HfZrMo2N4 (P-6m2) (2 + 2 superlattice) was studied in DFT-PBE, where its formation energy equals -0.91 eV/atom. Mo1 N4 Ta2 W1 (P-6m2, #187) (2 + 2 superlattice) was studied in DFT-r2SCAN, where its volume equals 10.5 Å³/atom. RbLaHfZrO6 (Amm2) (2 + 2 superlattice) was studied in DFT-PBEsol, where its hole mass (harmonic mean over directions) equals 1.429 m_e. Within PBE+D3(BJ), a 2D form of Sc2 Se1 Te2 (two layers, parallel, Te over Se) is found to have a lattice constant a of 4.005 Å, a mean distance to the nearest neighbour of 2.775 Å, a height between the outermost atoms of 17.05 Å and a spacing of the two layers' centres of 10.34 Å.